Within r2SCAN meta-GGA, zinc telluride is found to have a lattice constant a of 6.112 Å, a density of 5.613 g/cm³, a mean distance to the nearest neighbour of 2.647 Å, a shortest distance from Zn to its first shell of neighbours of 2.647 Å and a longest distance from Zn to its first shell of neighbours of 2.647 Å. When it is measured, a = 6.104 Å (300 K) and the density is 5.7 g/cm³ (300 K). Within r2SCAN meta-GGA, Ba$_2$CrNbSO$_5$ [#107] (remark: not the ground state) is found to have a lattice constant a of 5.755 Å, a lattice constant c of 8.917 Å, a density of 5.978 g/cm³ and a mean distance to the nearest neighbour of 2.198 Å.